RuCo4Ni3 (space group Pmm2), (110) surface, 8.1 Å film
functional: HSE06 hybrid DFT
remark: doubtful
work function φ: 4.58 eV

(110) VW2GeSi5 surface (space group No. 107), d_slab = 6.8 Å
functional: rMS-RPBEl
remark: doubtful: it includes the strain energy of another functional's geometry
surface energy σ: 2.29 J/m^2

(010) lithium zirconium oxide surface (space group No. 65), d_slab = 9.5 Å
functional: vdW-DF-cx
ionisation energy: 5.95 eV

Zn2Ga (space group No. 139), Cd substitutional on Ga (CdGa), 1 of 9 replaced
functional: r2SCAN meta-GGA
density of states N(E) averaged over approximately E_F ± 0.4 eV: 0.227 states/eV per atom